Computed values

| Formula | Case | Method | Remark | Closest bonding distance of adsorbate Si to surface Ti [angstrom] | Closest bonding distance of adsorbate H to surface Ti [angstrom] |
|---|---|---|---|---|---|
| SiH4 on bare TiN(111) (Ti termination) | coverage 1.08 per nm², reacted: split into SiH2 (on Ti) and 2 × H (on Ti), 2 Si-H bonds opened | r2SCAN+rVV10 | the slab's magnetism is unchecked; the slab's magnetism is probably much exaggerated | 2.45 | 1.86 |